Calculated properties

[optB88-vdW//r2SCAN+rVV10] OH-terminated amorphous SiO2 (4.1 OH nm⁻²), reaction O-H* + SiH2(NEt2)2 → O-SiH(NEt2)2* + H2 (SiH2(NEt2)2 = bis(diethylamino)silane), surface cell area 1.45 nm² (remark: r2SCAN+rVV10 missed its lab check on barriers; one patch of a glass that a learned potential made; the slab has a lower form): energy of the transition state with respect to the separated reactants = -0.02 eV